Computed values

HSE predicts that La on Al's site next to interstitial O in α-Al2O3 (R-3c) (charge +2, spin 1, about C1 symmetry, nucleus: O with 1 O at 1.32 Å, 1 Al at 1.79 Å and 1 La at 2.52 Å, part of the defect, 3.96 Å from the atom with the most spin) has a principal component of A(¹⁷O) with the smallest absolute value of 25.2 MHz, a ¹⁷O A-tensor eigenvalue of intermediate magnitude of 25.4 MHz, a principal component of A(¹⁷O) with the largest absolute value of -114 MHz and an A_iso^core(¹⁷O) of 38.6 MHz.

HSE predicts that a defect pair of N incorporated on the O sublattice and Sr incorporated on the Zr sublattice in monoclinic zirconium(IV) oxide (charge +2, spin 1/2, on the O site with 3 Zr at a mean 2.09 Å, about C1 symmetry, nucleus: O with 1 N at 1.36 Å and 3 Zr at 2.26 to 2.42 Å, 1.36 Å from the atom with the most spin) has a principal component of A(¹⁷O) with the smallest absolute value of 7.30 MHz, a ¹⁷O A-tensor eigenvalue of intermediate magnitude of 9.71 MHz, a principal component of A(¹⁷O) with the largest absolute value of -58.0 MHz and an A_iso^core(¹⁷O) of 15.9 MHz.

HSE gives a defect pair of Ga incorporated on the Si sublattice and P incorporated on the Si sublattice in α-quartz silicon(IV) oxide (P3221, #154) (charge +1, spin 1/2, about C1 symmetry, nucleus: O with 2 Si at 1.59 to 1.64 Å, 2.59 Å from the atom with the most spin) (remark: HSE06, which gave the structure, may spread the hole too far) a principal component of A(¹⁷O) with the smallest absolute value of 5.39 MHz, a ¹⁷O A-tensor eigenvalue of intermediate magnitude of 5.68 MHz, a principal component of A(¹⁷O) with the largest absolute value of -15.1 MHz and an A_iso^core(¹⁷O) of 5.50 MHz.

HSE predicts that vanadium incorporated on the Ge sublattice in rutile germanium(IV) oxide (charge -1, spin 1, about D2h symmetry, nucleus: O with 3 Ge at 1.87 to 1.92 Å, 3.94 Å from the atom with the most spin, mean of 8 alike) has a principal component of A(¹⁷O) with the smallest absolute value of -0.28 MHz, a ¹⁷O A-tensor eigenvalue of intermediate magnitude of -0.33 MHz, a principal component of A(¹⁷O) with the largest absolute value of -0.85 MHz and an A_iso^core(¹⁷O) of 0.03 MHz.

HSE gives a defect pair of Ca incorporated on the Y sublattice and Hf incorporated on the Y sublattice in cubic yttrium sesquioxide (charge -1, spin 1/2, on the Y site with 6 O at a mean 2.28 Å and the Y site with 6 O at a mean 2.28 Å, about C1 symmetry, nucleus: O with 4 Y at 2.21 to 2.28 Å, 4.16 Å from the atom with the most spin) a principal component of A(¹⁷O) with the smallest absolute value of -10.9 MHz, a ¹⁷O A-tensor eigenvalue of intermediate magnitude of -11.3 MHz, a principal component of A(¹⁷O) with the largest absolute value of -20.8 MHz and an A_iso^core(¹⁷O) of 1.99 MHz.

HSE predicts that a defect pair of Sc incorporated on the Hf sublattice and an interstitial H atom in ordered Hf0.5Zr0.5O2 (Pc, #7) (polar orthorhombic phase, Hf and Zr in alternate (001) planes, charge -1, spin 1/2, about C1 symmetry, nucleus: O with 1 H at 1.00 Å, 1 Sc at 2.16 Å, 1 Zr at 2.24 Å and 1 Hf at 2.28 Å, 3.42 Å from the atom with the most spin) (remark: this charge is never the stable one) has a principal component of A(¹⁷O) with the smallest absolute value of -65.4 MHz, a ¹⁷O A-tensor eigenvalue of intermediate magnitude of -65.8 MHz, a principal component of A(¹⁷O) with the largest absolute value of -95.4 MHz and an A_iso^core(¹⁷O) of 6.96 MHz.

HSE gives C on O's site next to F on O's site in HfO2 (Pca21) (charge 0, spin 1/2, on the O site with 3 Hf at a mean 2.10 Å and the O site with 4 Hf at a mean 2.18 Å, about C1 symmetry, nucleus: O with 3 Hf at 2.07 to 2.12 Å, 4.27 Å from the atom with the most spin) (remark: this charge is never the stable one; the electron may be partly the host's own) a principal component of A(¹⁷O) with the smallest absolute value of -7.96 MHz, a ¹⁷O A-tensor eigenvalue of intermediate magnitude of -7.99 MHz, a principal component of A(¹⁷O) with the largest absolute value of -17.2 MHz and an A_iso^core(¹⁷O) of 2.40 MHz.

HSE predicts that Hf on La's site next to Hf on La's site in hexagonal La2O3 (P-3m1) (charge -1, spin 1/2, about C1 symmetry, nucleus: O with 4 La at 2.32 to 2.39 Å, 4.5 Å from the atom with the most spin) (remark: this charge is never the stable one; the cell is far too small for this state) has a principal component of A(¹⁷O) with the smallest absolute value of 1.20 MHz, a ¹⁷O A-tensor eigenvalue of intermediate magnitude of 1.31 MHz, a principal component of A(¹⁷O) with the largest absolute value of -9.73 MHz and an A_iso^core(¹⁷O) of 2.60 MHz.

HSE gives a defect pair of Na incorporated on the Zn sublattice and a missing O atom in ZnO (zinc monoxide) (charge 0, spin 1/2, about Cs symmetry, nucleus: O with 4 Zn at 1.93 to 2.01 Å, 4.6 Å from the atom with the most spin) (remark: this charge is never the stable one) a principal component of A(¹⁷O) with the smallest absolute value of -11.2 MHz, a ¹⁷O A-tensor eigenvalue of intermediate magnitude of -11.3 MHz, a principal component of A(¹⁷O) with the largest absolute value of -21.6 MHz and an A_iso^core(¹⁷O) of 2.61 MHz.

HSE gives a defect pair of N incorporated on the O sublattice and N incorporated on the O sublattice in MgO (magnesium monoxide) (charge +2, spin 1, about D2h symmetry, nucleus: O with 6 Mg at 2.09 to 2.17 Å, 2.72 Å from the atom with the most spin, mean of 4 alike) a principal component of A(¹⁷O) with the smallest absolute value of -1.17 MHz, a ¹⁷O A-tensor eigenvalue of intermediate magnitude of 2.85 MHz, a principal component of A(¹⁷O) with the largest absolute value of 3.29 MHz and an A_iso^core(¹⁷O) of 0.98 MHz.

HSE predicts that a defect pair of F incorporated on the O sublattice and P incorporated on the Si sublattice in hafnon (hafnium(IV) silicate) (charge +1, spin 1/2, about Cs symmetry, nucleus: O with 1 Si at 1.65 Å and 2 Hf at 2.16 to 2.24 Å, 2.57 Å from the atom with the most spin) (remark: this charge is never the stable one) has a principal component of A(¹⁷O) with the smallest absolute value of -25.1 MHz, a ¹⁷O A-tensor eigenvalue of intermediate magnitude of -25.2 MHz, a principal component of A(¹⁷O) with the largest absolute value of -55.8 MHz and an A_iso^core(¹⁷O) of 7.64 MHz.

HSE predicts that a defect pair of substitutional Ge and substitutional O in cubic diamond (carbon) (charge -1, spin 1/2, about C1 symmetry, nucleus: O with 1 C at 1.31 Å and 1 Ge at 1.71 Å, part of the defect, 1.88 Å from the atom with the most spin) has a principal component of A(¹⁷O) with the smallest absolute value of -202 MHz, a ¹⁷O A-tensor eigenvalue of intermediate magnitude of -203 MHz, a principal component of A(¹⁷O) with the largest absolute value of -239 MHz and an A_iso^core(¹⁷O) of 5.84 MHz.

HSE predicts that Ru on Sn's site in rutile SnO2 (P42/mnm) (charge 0, spin 1, about D2h symmetry, nucleus: O with 3 Sn at 2.06 to 2.07 Å, 4.25 Å from the atom with the most spin, mean of 8 alike) has a principal component of A(¹⁷O) with the smallest absolute value of -0.35 MHz, a ¹⁷O A-tensor eigenvalue of intermediate magnitude of -0.41 MHz, a principal component of A(¹⁷O) with the largest absolute value of -1.32 MHz and an A_iso^core(¹⁷O) of 0.15 MHz.